Simulation summary

Eliashberg theory (on r2SCAN's linear response, with PBEsol's spin-orbit correction) run on NbWTc2 (Fm-3m), spin-orbit: if heavy finished: r2SCAN superconducting coherence length in the clean limit, including any spin-orbit correction = 56 nm, spread of the SC gap Δ(k) over the FS (r2SCAN, incl. any SOC correction) = 52 %, λ × mean-squared phonon energy from r2SCAN (SOC correction included, if any) = 325 meV²
Eliashberg theory (on r2SCAN's linear response, with PBEsol's spin-orbit correction) run on TaNb2Te (P4/nmm), spin-orbit: if heavy finished: r2SCAN superconducting coherence length in the clean limit, including any spin-orbit correction = 33 nm, spread of the SC gap Δ(k) over the FS (r2SCAN, incl. any SOC correction) = 85 %, λ × mean-squared phonon energy from r2SCAN (SOC correction included, if any) = 214 meV²